Simulation summary

* Ba4LaSbSe4 (space group I4/m, No. 87): r2SCANh volume 36.5 Å³/atom
* Li4OCl2 (space group I4/mmm, No. 139): r2SCAN theoretical band gap 5.91 eV
* BaBe2N2 (space group I4/mcm, No. 140): r2SCAN+rVV10 net magnetic moment 0.00 μB/atom
* BiGeTaO6 (space group P312, No. 149): r2SCAN volume 12.7 Å³/atom
* NiAs2O6 (space group P-31m): r2SCAN+U density 5.76 g/cm³, energy above competing phases -52 meV/atom
* Cs3Na2Ti8O18 (space group Pm, No. 6): r2SCAN shear modulus 23 GPa, Young's modulus 63 GPa
* CdRh2Se4 (space group Fd-3m, No. 227): HSE06 theoretical least direct gap 1.53 eV, theoretical band gap with spin-orbit coupling 1.15 eV
* Ti2SbTe2 (space group P63/mmc, No. 194): r2SCAN+rVV10 mean surface energy of the equilibrium shape 0.45 J/m², share of the equilibrium shape on its main form of face 58 %, flatness of the equilibrium shape 3.18, elongation of the equilibrium shape 1, sphericity of the equilibrium shape 0.75, formation energy of a 5 nm particle -0.608 eV per atom